Simulation summary

Crystal; Space group; System; Method; Result; experiment
indium in the (001) face of silicon with the iodine chemical potential set to Δμ = −0.68 eV; -; -; our DFT code (LDA); "surface energy γ 0.882 J/m^2; surface stress (mean) -0.0825 N/m; distance from a phase boundary 0.48 eV; ΔE_seg -1.03 eV"; -
GaPb2F7; P-1; -; r2SCAN; net spin moment 0.0 μB/atom; -
Zr2RePd; Fm-3m; compare: structure; RPBE against the same structure; RPBE energy relative to the lower-energy structure reported for its trial 55 meV per atom; -
Ag Σ11(113) GB with Be and Y solutes; -; -; PBE; "work of separation 1.63 J/m^2; segregation energy of the least strongly bound solute atom -0.335 eV; grain boundary excess length 0.850 Å"; -
CoFeAs2; P2_1/m; -; r2SCAN; "largest atomic magnetic moment 1.79 μB; saturation magnetization 0.00 T; absolute value of the spin polarization at EF 0.0 %; magnetic energy difference ΔE = E_other − EFM (lowest-energy other order) -68 meV per magnetic atom"; -
AlSrLi3O4; P1; -; r2SCAN+rVV10; mean atomic volume 11 Å3/atom; -
orthorhombic SrSnO3; Pnma; -; r2SCAN; "crystallographic density Dx 6.37 g cm⁻³; energy relative to competing phases -39 meV per atom; cohesive energy 5.20 eV atom⁻¹"; density 6.56 g/cm³ (orthorhombic, powder, X-ray density)
UHgO4; Cmmm; -; r2SCAN+rVV10; "modulus of rigidity (G) 25 GPa; elastic modulus 69 GPa"; -
L12 Rh3Ti; -; -; r2SCAN; E_f -0.7 eV atom⁻¹; -
AlNaSi (0 0 1) surface; P4/nmm; -; PBE; vacuum work function 2.2 eV; -
Al4TbCa; R-3m; -; BEEF-vdW; E_f -0.4 eV atom⁻¹; -
Au4ThCs (0001) surface; P6/mmm; -; r2SCAN+rVV10; vacuum work function 1.3 eV; -
Cu3Ru-covered rhodium (111) slab strained by −1%; -; -; our DFT code (PBE); "center of the d band -2.28 eV; energy change of the most favourable swap with the second atomic layer -0.56 eV; OH adsorption energy minus the scaling prediction -0.13 eV; η_ORR 1.77 V"; -
dimer-reconstructed surface with NC–Si–NH–Si(NH)–F units at an applied strain of −1%; -; -; r2SCAN ΔSCF with a full core hole; "N 1s binding energy shift -0.90 eV; ΔEB(Si 2p) of the left atom 1.32 eV"; -
TiMgN2; R-3m; -; r2SCAN; calculated Eg 0.6 eV; -
Rb4TiO4; C2/c; -; r2SCAN; "crystallographic density Dx 3.85 g cm⁻³; cohesive energy 4.33 eV atom⁻¹"; -
CrTh2N3; Immm; (001) surface; r2SCAN; vacuum work function 2.0 eV; -
PtLaGe2 (0 1 3) surface; Immm; -; r2SCAN; surface energy γ 1.1 J/m^2; -
beryllium orthosilicate; I-4; -; r2SCAN; ε_elec from r2SCAN 2.83; -
Ni2ReP3 (10-13) surface; P-6m2; -; learned potential, on a structure that it relaxed and DFT didn't; "adsorption energy of atomic carbon with the structure optimized and evaluated by a machine-learning potential 2.17 eV; adsorption energy of atomic oxygen with the structure optimized and evaluated by a machine-learning potential -0.09 eV; adsorption energy of C relative to that of O from a machine-learned potential (structures relaxed with the same potential) 2.26 eV"; -
Ga2Sc2Ba; I4/mmm; -; PBE; net spin moment 0.0 μB/atom; -
CuI containing 10^16.5 Zn atoms/cm³, grown at 350 °C and anion richness 0.75 (0 = anion-poor, 1 = anion-rich); -; -; VASP (PBEsol with hybrid band edges); "log₁₀ of the valence-band hole concentration in cm⁻³ 19.14; acceptor binding energy 0.150 eV"; -
hexagonal YAlO3; P63/mmc; -; r2SCAN; "crystallographic density Dx 4.63 g cm⁻³; energy relative to competing phases 113 meV per atom; cohesive energy 6.77 eV atom⁻¹"; YAlO3 (Pnma): density 5.37 g/cm³ (298 K, Ce-activated)
C_B(-1,-2) C_B(-3,-3) C_N(-1,-2) C_N(-1,-3) defect in hBN under (−1, −1)% strain; -; -; our DFT code (PBE); "HR factor S 2.52; Stark dipole moment 18.9 D; triplet energy ET 1.34 eV"; -